Relaxed structures from a DFT study of Ta on Fe's site at the 1/2⟨111⟩ edge dislocation in Fe (Im-3m)

They can include metastable forms and reference structures, such as a clean host or a free molecule. Learned potentials proposed many of the starting structures, and made any amorphous part.

The defect in the dipole's cell (Fe413Ta, net moment 942 μB), relaxed in RPBE with the first 234 atoms held:
414
Lattice="28.8571 0 0 0.4601 24.302 -2.3368 0 0 7.0104" pbc="T T T"
Fe 19.912 14.885 -1.191
Fe 22.296 14.915 -1.151
Fe 21.232 19.077 -1.162
Fe 18.516 23.093 -1.182
Fe 21.159 23.057 -1.178
Fe 23.8 23.116 -1.177
Fe 26.437 23.235 -1.18
Fe 29.063 23.362 -1.181
Fe 24.673 15.055 -1.128
Fe 27.058 15.206 -1.136
Fe 24.072 19.164 -1.126
Fe 26.697 19.292 -1.144
Fe 2.915 5.142 -0.064
Fe 28.783 9.1 -0.054
Fe 2.311 9.251 -0.061
Fe 19.186 16.955 -0.125
Fe 16.358 0.844 -0.014
Fe 18.963 0.768 -0.012
Fe 21.562 0.764 -0.009
Fe 24.165 0.832 -0.008
Fe 26.78 0.944 -0.008
Fe 0.549 1.071 -0.01
Fe 16.495 4.833 -0.001
Fe 19.018 4.776 -0.006
Fe 21.538 4.771 -0.01
Fe 24.061 4.819 -0.016
Fe 13.961 4.927 0.011
Fe 26.592 4.905 -0.027
Fe 0.289 5.014 -0.045
Fe 11.392 5.044 0.03
Fe 5.758 5.228 -0.026
Fe 8.711 5.183 0.043
Fe 19.075 8.824 -0.002
Fe 21.517 8.815 -0.012
Fe 16.642 8.893 0.009
Fe 23.954 8.869 -0.023
Fe 14.227 9.005 0.023
Fe 26.378 8.969 -0.037
Fe 19.1 12.886 -0.017
Fe 21.509 12.868 -0.005
Fe 23.915 12.954 0.004
Fe 26.311 13.09 0.006
Fe 20.262 21.062 -0.01
Fe 22.978 21.101 -0.009
Fe 25.655 21.223 -0.005
Fe 28.28 21.35 -0.007
Fe 21.465 16.928 0.061
Fe 23.765 17.067 0.117
Fe 26.132 17.222 0.066
Fe 3.989 7.301 1.024
Fe 23.175 6.814 1.149
Fe 25.643 6.891 1.134
Fe 28.095 6.998 1.107
Fe 1.65 7.131 1.064
Fe 27.935 11.119 1.145
Fe 19.218 19.089 1.117
Fe 18.134 2.784 1.157
Fe 20.696 2.759 1.159
Fe 23.259 2.795 1.161
Fe 15.561 2.864 1.159
Fe 25.834 2.881 1.157
Fe 12.964 2.98 1.162
Fe 28.434 2.996 1.153
Fe 2.218 3.128 1.152
Fe 10.323 3.118 1.163
Fe 4.911 3.227 1.159
Fe 7.631 3.224 1.157
Fe 18.226 6.809 1.169
Fe 20.7 6.785 1.16
Fe 15.76 6.883 1.184
Fe 13.311 6.99 1.209
Fe 6.277 7.383 1.156
Fe 20.705 10.839 1.16
Fe 18.283 10.878 1.164
Fe 23.126 10.881 1.155
Fe 25.536 10.984 1.151
Fe 20.707 14.876 1.16
Fe 23.089 14.955 1.196
Fe 25.466 15.108 1.209
Fe 27.858 15.252 1.196
Fe 22.215 19.087 1.201
Fe 24.962 19.21 1.206
Fe 27.552 19.33 1.186
Fe 19.397 23.07 1.155
Fe 22.04 23.067 1.16
Fe 24.68 23.152 1.159
Fe 27.313 23.277 1.156
Fe 10.902 7.126 1.251
Fe 8.564 7.299 1.29
Fe 17.228 0.813 2.323
Fe 19.829 0.758 2.326
Fe 22.429 0.78 2.329
Fe 14.614 0.921 2.323
Fe 25.035 0.866 2.329
Fe 27.654 0.986 2.328
Fe 1.427 1.114 2.326
Fe 17.337 4.809 2.334
Fe 19.858 4.768 2.329
Fe 22.378 4.782 2.325
Fe 24.903 4.844 2.318
Fe 14.808 4.893 2.343
Fe 27.439 4.939 2.305
Fe 1.152 5.053 2.284
Fe 3.833 5.187 2.271
Fe 6.786 5.226 2.34
Fe 19.888 8.814 2.332
Fe 22.33 8.826 2.321
Fe 17.452 8.864 2.342
Fe 24.764 8.898 2.31
Fe 27.182 9.01 2.294
Fe 0.723 9.148 2.278
Fe 3.103 9.303 2.28
Fe 19.902 12.868 2.324
Fe 22.312 12.887 2.336
Fe 24.714 12.997 2.343
Fe 27.108 13.139 2.342
Fe 19.949 16.928 2.261
Fe 18.454 21.105 2.325
Fe 21.17 21.061 2.326
Fe 23.876 21.135 2.331
Fe 26.535 21.267 2.333
Fe 12.255 5.003 2.36
Fe 9.629 5.136 2.378
Fe 15.03 8.964 2.354
Fe 22.228 16.955 2.445
Fe 24.544 17.124 2.438
Fe 26.936 17.266 2.389
Fe 28.905 7.039 3.431
Fe 2.44 7.182 3.382
Fe 4.756 7.35 3.377
Fe 16.42 2.832 3.494
Fe 18.988 2.769 3.494
Fe 21.55 2.764 3.497
Fe 24.116 2.819 3.496
Fe 13.833 2.939 3.498
Fe 26.697 2.917 3.492
Fe 0.451 3.039 3.488
Fe 11.209 3.071 3.5
Fe 3.111 3.171 3.49
Fe 5.817 3.244 3.495
Fe 8.532 3.199 3.496
Fe 19.05 6.795 3.502
Fe 21.525 6.789 3.493
Fe 23.999 6.835 3.481
Fe 16.581 6.854 3.515
Fe 26.463 6.924 3.462
Fe 14.125 6.951 3.536
Fe 21.512 10.844 3.494
Fe 16.676 10.941 3.502
Fe 19.089 10.857 3.499
Fe 23.931 10.91 3.49
Fe 26.337 11.027 3.485
Fe 28.733 11.167 3.479
Fe 19.118 14.914 3.47
Fe 21.502 14.886 3.511
Fe 23.881 15.003 3.542
Fe 26.261 15.158 3.543
Fe 20.204 19.078 3.482
Fe 23.154 19.119 3.55
Fe 25.834 19.253 3.537
Fe 17.636 23.124 3.493
Fe 20.278 23.059 3.494
Fe 22.92 23.088 3.497
Fe 25.559 23.192 3.495
Fe 28.189 23.32 3.493
Fe 11.698 7.077 3.571
Fe 9.333 7.237 3.621
Fe 7.034 7.377 3.561
Fe 28.29 4.976 4.635
Fe 2.024 5.096 4.615
Fe 4.773 5.219 4.62
Fe 25.572 8.932 4.641
Fe 27.984 9.053 4.625
Fe 1.518 9.198 4.612
Fe 18.096 0.787 4.66
Fe 20.696 0.757 4.663
Fe 23.297 0.803 4.665
Fe 15.487 0.881 4.66
Fe 25.907 0.903 4.666
Fe 28.53 1.028 4.664
Fe 2.307 1.154 4.661
Fe 18.177 4.79 4.668
Fe 20.698 4.767 4.664
Fe 23.219 4.798 4.66
Fe 15.652 4.861 4.676
Fe 25.747 4.873 4.651
Fe 13.11 4.964 4.69
Fe 10.52 5.088 4.71
Fe 7.771 5.216 4.704
Fe 18.263 8.841 4.675
Fe 20.703 8.811 4.664
Fe 23.143 8.844 4.654
Fe 15.835 8.926 4.686
Fe 18.298 12.915 4.654
Fe 20.706 12.862 4.665
Fe 23.114 12.917 4.676
Fe 25.513 13.043 4.681
Fe 27.906 13.187 4.677
Fe 20.707 16.922 4.667
Fe 19.356 21.081 4.664
Fe 22.076 21.078 4.663
Fe 24.768 21.178 4.669
Fe 27.41 21.31 4.669
Fe 22.994 17.005 4.798
Fe 25.335 17.175 4.757
Fe 3.219 7.24 5.703
Fe 17.278 2.805 5.83
Fe 19.842 2.76 5.832
Fe 22.404 2.776 5.834
Fe 24.974 2.848 5.832
Fe 14.699 2.899 5.833
Fe 12.089 3.024 5.836
Fe 27.563 2.955 5.827
Fe 1.332 3.083 5.825
Fe 4.009 3.205 5.829
Fe 6.725 3.243 5.831
Fe 9.43 3.163 5.835
Fe 17.403 6.829 5.847
Fe 19.875 6.787 5.836
Fe 22.351 6.799 5.826
Fe 24.822 6.861 5.813
Fe 27.28 6.96 5.791
Fe 0.853 7.084 5.754
Fe 5.519 7.377 5.761
Fe 19.897 10.843 5.834
Fe 17.479 10.907 5.838
Fe 22.32 10.858 5.83
Fe 24.734 10.944 5.826
Fe 27.137 11.072 5.82
Fe 0.674 11.216 5.814
Fe 14.941 6.915 5.864
Fe 12.502 7.032 5.894
Fe 10.112 7.178 5.942
Fe 7.797 7.349 5.946
Fe 17.537 15.001 -1.221
Fe 15.162 15.158 -1.223
Fe 0.601 15.334 -1.154
Fe 12.768 15.295 -1.206
Fe 3.019 15.432 -1.169
Fe 7.888 15.424 -1.164
Fe 10.352 15.397 -1.19
Fe 5.453 15.481 -1.18
Fe 18.281 19.121 -1.232
Fe 15.603 19.26 -1.217
Fe 0.388 19.401 -1.165
Fe 13.038 19.381 -1.194
Fe 2.913 19.49 -1.177
Fe 5.431 19.543 -1.183
Fe 10.503 19.486 -1.18
Fe 7.942 19.592 -1.156
Fe 15.88 23.206 -1.179
Fe 13.251 23.345 -1.178
Fe 2.818 23.477 -1.182
Fe 5.42 23.548 -1.178
Fe 10.631 23.469 -1.178
Fe 8.022 23.55 -1.176
Fe 16.877 17.125 -0.118
Fe 14.495 17.272 -0.066
Fe 13.742 0.967 -0.014
Fe 11.111 1.103 -0.012
Fe 3.184 1.192 -0.011
Fe 8.47 1.217 -0.008
Fe 5.826 1.252 -0.01
Fe 11.831 9.141 0.036
Fe 9.452 9.296 0.034
Fe 4.687 9.387 -0.038
Fe 7.072 9.413 0.003
Fe 16.7 12.994 -0.024
Fe 14.309 13.136 -0.024
Fe 28.703 13.233 0.001
Fe 11.914 13.273 -0.02
Fe 2.246 13.358 -0.006
Fe 4.657 13.438 -0.009
Fe 7.079 13.436 -0.005
Fe 9.507 13.383 -0.017
Fe 28.556 17.345 0.028
Fe 2.152 17.443 0.002
Fe 12.059 17.388 -0.032
Fe 4.619 17.506 -0.013
Fe 7.09 17.519 -0.029
Fe 9.607 17.476 0.034
Fe 17.56 21.141 -0.014
Fe 14.903 21.282 -0.014
Fe 12.294 21.412 -0.011
Fe 2.007 21.46 -0.013
Fe 4.572 21.536 -0.014
Fe 9.711 21.514 -0.011
Fe 7.131 21.573 -0.001
Fe 1.47 11.262 1.141
Fe 3.867 11.384 1.146
Fe 18.327 14.953 1.123
Fe 15.954 15.107 1.11
Fe 13.567 15.252 1.124
Fe 8.722 15.449 1.146
Fe 11.158 15.37 1.138
Fe 16.473 19.217 1.113
Fe 13.886 19.342 1.135
Fe 11.344 19.451 1.15
Fe 15.876 10.98 1.167
Fe 13.48 11.113 1.171
Fe 11.089 11.25 1.171
Fe 6.274 11.428 1.161
Fe 8.686 11.378 1.169
Fe 1.407 15.372 1.177
Fe 3.833 15.457 1.162
Fe 6.273 15.485 1.152
Fe 1.233 19.433 1.167
Fe 3.756 19.51 1.156
Fe 6.277 19.547 1.152
Fe 8.808 19.532 1.153
Fe 16.759 23.164 1.156
Fe 14.127 23.298 1.159
Fe 1.077 23.404 1.155
Fe 11.507 23.44 1.154
Fe 3.685 23.506 1.156
Fe 8.89 23.528 1.161
Fe 6.283 23.565 1.164
Fe 17.656 17.067 2.2
Fe 11.99 1.059 2.323
Fe 4.063 1.222 2.326
Fe 9.351 1.185 2.328
Fe 6.707 1.252 2.329
Fe 5.482 9.415 2.312
Fe 17.499 12.952 2.314
Fe 15.107 13.087 2.312
Fe 12.717 13.227 2.315
Fe 0.645 13.277 2.335
Fe 10.317 13.339 2.312
Fe 3.049 13.392 2.329
Fe 7.893 13.432 2.323
Fe 5.468 13.452 2.326
Fe 15.297 17.226 2.255
Fe 12.875 17.352 2.292
Fe 2.973 17.469 2.332
Fe 5.443 17.516 2.316
Fe 7.909 17.51 2.259
Fe 10.424 17.451 2.32
Fe 15.783 21.235 2.322
Fe 13.163 21.372 2.323
Fe 29.143 21.39 2.328
Fe 2.864 21.49 2.322
Fe 5.43 21.549 2.323
Fe 10.579 21.5 2.317
Fe 7.995 21.551 2.329
Fe 12.628 9.092 2.369
Fe 10.244 9.244 2.376
Fe 7.866 9.384 2.353
Fe 0.516 17.381 2.355
Fe 16.746 15.053 3.447
Fe 17.365 19.169 3.444
Fe 14.276 11.067 3.507
Fe 11.884 11.208 3.51
Fe 2.268 11.307 3.478
Fe 9.488 11.34 3.508
Fe 4.67 11.412 3.487
Fe 7.08 11.427 3.499
Fe 14.368 15.205 3.454
Fe 11.969 15.331 3.47
Fe 28.655 15.294 3.526
Fe 2.212 15.405 3.509
Fe 9.553 15.383 3.457
Fe 4.643 15.473 3.494
Fe 7.086 15.476 3.481
Fe 14.744 19.304 3.464
Fe 12.195 19.419 3.482
Fe 28.399 19.366 3.515
Fe 2.074 19.462 3.5
Fe 4.594 19.529 3.489
Fe 7.115 19.553 3.483
Fe 9.678 19.557 3.462
Fe 15.002 23.252 3.496
Fe 1.948 23.442 3.491
Fe 12.376 23.389 3.495
Fe 4.553 23.532 3.494
Fe 9.76 23.505 3.497
Fe 7.154 23.556 3.498
Fe 18.426 17.004 4.532
Fe 3.894 9.348 4.625
Fe 15.903 13.04 4.649
Fe 16.101 17.178 4.573
Fe 13.706 17.313 4.618
Fe 11.297 17.42 4.65
Fe 6.212 17.521 4.648
Fe 12.867 1.013 4.659
Fe 10.231 1.147 4.663
Fe 4.944 1.244 4.663
Fe 7.589 1.24 4.667
Fe 13.427 9.046 4.701
Fe 11.037 9.192 4.713
Fe 8.66 9.344 4.7
Fe 6.276 9.425 4.663
Fe 13.513 13.183 4.651
Fe 1.445 13.32 4.669
Fe 11.115 13.313 4.656
Fe 3.854 13.42 4.664
Fe 8.701 13.407 4.659
Fe 6.275 13.455 4.661
Fe 27.742 17.307 4.713
Fe 1.324 17.413 4.684
Fe 3.778 17.49 4.665
Ta 8.759 17.503 4.651
Fe 16.668 21.186 4.659
Fe 14.03 21.327 4.661
Fe 1.148 21.426 4.663
Fe 3.72 21.515 4.658
Fe 8.853 21.542 4.665
Fe 11.433 21.451 4.664
Fe 6.282 21.558 4.661
Fe 15.076 11.023 5.842
Fe 12.681 11.161 5.846
Fe 3.068 11.349 5.817
Fe 10.288 11.3 5.846
Fe 5.473 11.43 5.828
Fe 7.884 11.406 5.839

The defect in the perfect supercell (Fe215Ta, net moment 479.3 μB), relaxed in RPBE with the first 40 atoms held:
216
Lattice="19.8285 0 0 9.9143 18.2137 3.5052 0 0 7.0104" pbc="T T T"
Fe 12.393 0 0
Fe 13.219 0 2.337
Fe 13.219 8.095 2.337
Fe 8.262 12.142 2.337
Fe 10.74 12.142 2.337
Fe 13.219 12.142 2.337
Fe 15.698 12.142 2.337
Fe 12.393 2.024 3.505
Fe 12.393 6.071 3.505
Fe 12.393 10.119 3.505
Fe 19.829 14.166 3.505
Fe 22.307 14.166 3.505
Fe 24.786 14.166 3.505
Fe 11.567 0 4.674
Fe 11.567 8.095 4.674
Fe 9.088 12.142 4.674
Fe 11.567 12.142 4.674
Fe 14.045 12.142 4.674
Fe 16.524 12.142 4.674
Fe 21.481 16.19 4.674
Fe 23.96 16.19 4.674
Fe 10.74 10.119 5.842
Fe 13.219 10.119 5.842
Fe 18.176 14.166 5.842
Fe 20.655 14.166 5.842
Fe 23.133 14.166 5.842
Fe 25.612 14.166 5.842
Fe 12.393 8.095 7.01
Fe 9.914 12.142 7.01
Fe 12.393 12.142 7.01
Fe 14.871 12.142 7.01
Fe 22.307 16.19 7.01
Fe 11.567 10.119 8.179
Fe 14.045 10.119 8.179
Fe 19.002 14.166 8.179
Fe 21.481 14.166 8.179
Fe 23.96 14.166 8.179
Fe 26.438 14.166 8.179
Fe 20.655 16.19 9.347
Fe 23.133 16.19 9.347
Fe 1.63 1.965 1.192
Fe 4.141 2.009 1.177
Fe 6.621 2.018 1.174
Fe 9.095 2.022 1.171
Fe 11.569 2.022 1.17
Fe 14.042 2.022 1.167
Fe 16.514 2.02 1.166
Fe 18.988 2.015 1.165
Fe 4.143 6.087 1.177
Fe 6.621 6.076 1.175
Fe 9.096 6.073 1.171
Fe 11.569 6.072 1.169
Fe 21.457 6.131 1.193
Fe 10.743 -0.001 2.338
Fe 5.8 4.048 2.349
Fe 8.274 4.047 2.344
Fe 10.745 4.047 2.34
Fe 13.217 4.048 2.336
Fe 15.689 4.048 2.333
Fe 18.162 4.048 2.331
Fe 20.635 4.048 2.324
Fe 5.788 8.103 2.338
Fe 8.267 8.098 2.338
Fe 10.743 8.096 2.337
Fe 15.693 8.098 2.336
Fe 18.168 8.103 2.337
Fe 20.645 8.121 2.346
Fe 23.135 8.11 2.336
Fe 18.175 12.146 2.338
Fe 20.654 12.148 2.338
Fe 3.33 4.048 2.396
Fe 2.479 2.008 3.505
Fe 4.966 2.016 3.509
Fe 7.444 2.02 3.509
Fe 9.919 2.022 3.507
Fe 14.867 2.022 3.503
Fe 17.342 2.021 3.501
Fe 19.819 2.016 3.502
Fe 4.967 6.079 3.509
Fe 7.444 6.074 3.51
Fe 9.919 6.073 3.507
Fe 14.867 6.073 3.503
Fe 17.341 6.075 3.501
Fe 19.819 6.079 3.502
Fe 22.307 6.087 3.506
Fe 7.44 10.123 3.505
Fe 9.916 10.12 3.505
Fe 14.869 10.12 3.505
Fe 17.346 10.123 3.506
Fe 19.823 10.134 3.511
Fe 22.307 10.13 3.505
Fe 24.791 10.134 3.5
Fe 9.913 14.162 3.506
Fe 12.393 14.16 3.505
Fe 14.873 14.162 3.504
Fe 17.351 14.165 3.505
Fe 27.264 14.165 3.506
Fe 9.908 18.203 3.504
Fe 12.393 18.195 3.505
Fe 14.877 18.203 3.506
Fe 17.355 18.209 3.507
Fe 19.832 18.212 3.506
Fe 27.259 18.209 3.504
Fe 21.455 4.048 4.615
Fe 14.043 -0.001 4.673
Fe 4.15 4.047 4.687
Fe 6.624 4.047 4.68
Fe 9.097 4.047 4.678
Fe 11.57 4.048 4.674
Fe 14.041 4.048 4.671
Fe 16.512 4.048 4.667
Fe 18.986 4.048 4.662
Fe 6.618 8.102 4.674
Fe 9.092 8.098 4.675
Fe 14.043 8.096 4.673
Fe 16.519 8.098 4.673
Fe 18.997 8.103 4.673
Fe 21.479 8.11 4.675
Fe 23.969 8.121 4.665
Fe 6.611 12.146 4.673
Fe 19.001 12.147 4.676
Fe 21.48 12.148 4.675
Fe 23.96 12.148 4.673
Fe 9.085 16.183 4.675
Fe 11.566 16.177 4.674
Fe 14.047 16.181 4.672
Fe 16.527 16.184 4.673
Fe 19.005 16.188 4.674
Fe 26.436 16.187 4.673
Fe 3.328 1.965 5.818
Fe 5.798 2.015 5.844
Fe 8.272 2.019 5.844
Fe 10.744 2.022 5.843
Fe 13.216 2.023 5.841
Fe 15.69 2.022 5.839
Fe 18.165 2.019 5.836
Fe 20.644 2.009 5.833
Fe 5.798 6.08 5.845
Fe 8.273 6.075 5.845
Fe 10.744 6.073 5.843
Fe 13.217 6.072 5.841
Fe 15.69 6.073 5.839
Fe 18.165 6.077 5.837
Fe 20.643 6.087 5.834
Fe 23.156 6.131 5.817
Fe 5.786 10.125 5.841
Fe 8.264 10.121 5.842
Fe 15.696 10.12 5.842
Fe 18.173 10.124 5.843
Fe 20.653 10.128 5.844
Fe 23.134 10.132 5.841
Fe 8.261 14.163 5.843
Fe 10.74 14.16 5.843
Fe 13.22 14.161 5.841
Fe 15.699 14.162 5.84
Fe 13.221 18.199 5.84
Fe 15.703 18.206 5.843
Fe 18.181 18.21 5.843
Fe 25.608 18.211 5.841
Fe 28.082 18.206 5.842
Fe 10.731 18.188 5.85
Fe 14.868 -0.002 7.009
Ta 2.478 4.048 7.011
Fe 5.028 4.047 7.024
Fe 7.467 4.047 7.016
Fe 9.93 4.047 7.013
Fe 12.393 4.047 7.01
Fe 14.856 4.048 7.008
Fe 17.32 4.048 7.005
Fe 19.756 4.049 6.996
Fe 4.963 8.106 7.012
Fe 7.441 8.099 7.012
Fe 9.917 8.097 7.012
Fe 14.868 8.097 7.01
Fe 17.345 8.1 7.009
Fe 19.823 8.106 7.01
Fe 22.307 8.115 7.011
Fe 7.436 12.143 7.01
Fe 17.349 12.143 7.011
Fe 19.827 12.146 7.012
Fe 22.307 12.148 7.011
Fe 24.787 12.146 7.009
Fe 9.909 16.174 7.016
Fe 12.393 16.179 7.01
Fe 14.877 16.175 7.005
Fe 17.354 16.185 7.01
Fe 19.831 16.188 7.01
Fe 24.784 16.188 7.01
Fe 27.261 16.186 7.011
Fe 14.042 6.073 8.178
Fe 16.513 6.076 8.177
Fe 18.988 6.08 8.177
Fe 6.613 10.124 8.178
Fe 9.09 10.12 8.179
Fe 16.521 10.121 8.179
Fe 18.999 10.126 8.181
Fe 21.48 10.132 8.18
Fe 23.961 10.128 8.177
Fe 9.087 14.161 8.181
Fe 11.566 14.16 8.18
Fe 14.046 14.16 8.178
Fe 16.525 14.162 8.178
Fe 11.565 18.199 8.18
Fe 14.055 18.188 8.17
Fe 16.532 18.206 8.179
Fe 19.007 18.21 8.179
Fe 26.434 18.21 8.178
Fe 28.912 18.206 8.178
Fe 23.134 12.148 9.347
Fe 25.614 12.147 9.346
Fe 10.739 16.181 9.349
Fe 13.22 16.177 9.346
Fe 15.701 16.183 9.345
Fe 18.178 16.187 9.348
Fe 25.61 16.188 9.347
Fe 28.087 16.184 9.349
